DFT results

Crystal; Symmetry; Case; Functional; Result
Ru6GeSi; P4/mmm; -; DFT (PBE); formation energy per atom 0.14 eV per atom
Nb1 Si2 Ti1; Immm; ε_[010] = -2.4%, uniaxial; DFT (PBEsol); "d_max from Nb to its first coordination shell 2.871 Å; avg. transverse strain εT 0.581 %"
ordered InP0.4As0.6; Imm2; under biaxial strain of +1% in the (010) plane; PET-MAD-S 1.6 (machine-learned potential); wavenumber of the lowest-lying optical phonon at the Brillouin zone centre (negative if imaginary) 45.85 cm^-1
Fe2 Ni3 Pt3; Cmmm; ε_[010] = +1.5%, uniaxial; MACE-MPA-0 (machine-learned potential); cell volume per atom 13.3 Å^3/atom